Compound	Space group	Method	avg. Bader vol. (Cs) [Å3]	avg. Bader vol. (Li) [Å3]	avg. Bader vol. (W) [Å3]	avg. Bader vol. (O) [Å3]
cesium lithium tungstate	Cc	DFT (r2SCAN)	37.0	3.0	12.2	19.8